First-principles data

formula & space group & method & remark & highest zone-center phonon frequency [cm⁻¹] \\
\hline
monoclinic AlPSe & C2/m & r2SCAN+rVV10 & without LO-TO splitting & 505 \\
half-Heusler MnNiSb & - & r²SCAN & without LO-TO splitting & 231 \\
tetragonal FeO6SbSr2 & I4/m & r2SCAN+U & has imaginary modes; without LO-TO splitting & 764 \\
tetragonal CrMoO6Sn & P4_2nm & r2SCAN+U & without LO-TO splitting & 790 \\
Li2BaSiS4 & I-42m & r²SCAN & without LO-TO splitting & 510 \\
SrBiO2Cl & Cmcm & r²SCAN & without LO-TO splitting & 574 \\
Cr3AlC2 & P63/mmc & r²SCAN & without LO-TO splitting & 660 \\
orthorhombic cobalt dititanate (CoTi2O5) & Cmcm & r2SCAN+U & without LO-TO splitting & 776 \\
tetragonal Ag2CdO4 & I4_1/amd & r²SCAN & without LO-TO splitting & 606 \\
hexagonal AlDy3NiS7 & P6_3 & r²SCAN & without LO-TO splitting & 488 \\
tetragonal MgTe2Zn & I-42d & r2SCAN+rVV10 & without LO-TO splitting & 263 \\
epsilon-vanadium oxyphosphate & Cc & r²SCAN & without LO-TO splitting & 1160 \\